Hf(OEt)4 adsorbed on hydroxylated anatase TiO2(001), with 4.7 terminal OH per nm², coverage 0.39 per nm², intact / r2SCAN+rVV10 (remark: the real surface's reconstruction is left out) / shortest Hf-O bond length between adsorbate and surface 2.13 Å / shortest O-Ti bond length between adsorbate and surface 1.99 Å / largest Hf-O bond length change, adsorbed minus free molecule 0.261 Å / largest C-O bond length change, adsorbed minus free molecule 0.045 Å